Calculated properties

Ga3Nb12SbO36 (Cm) by r2SCANh → magnetic moment 0.00 μB per atom
Nb5Se2 (I4/mmm) by r2SCAN+rVV10 → magnetic moment 0.00 μB per atom